Simulation summary

ScSbSe2 (space group P21/m) by r2SCAN+rVV10 => formation energy -1.2 eV/atom
Sr₂BiFeO₆ (space group P2₁/m, No. 11) by r2SCAN+U => bulk modulus 142 GPa
Co₃B (space group Cmcm, No. 63), (023) surface plane by r2SCAN => work function 4.8 eV
TiRuO₄ (space group I4₁md, No. 109) by r2SCAN+U => shear modulus 102 GPa, Young's modulus 268 GPa
K₃Si₃N₅ (space group P-1, No. 2) by HSE06 => volume 14 Å³/atom
Mg₁₁V₅O₁₆ (space group P4/mmm, No. 123) by r2SCAN+U => largest atomic moment 2.17 μB, magnetisation 0.00 T, lead of parallel spins over the best other order -321 meV per magnetic atom
CoNi₂Ge₂ (space group Pnma, No. 62) by r2SCAN => net magnetic moment 0.0 μB/atom
SrCoMoN₃ (space group P2₁/c, No. 14) by r2SCAN (remark: the magnetic order is undecided) => largest atomic moment 1.41 μB, magnetisation 0.00 T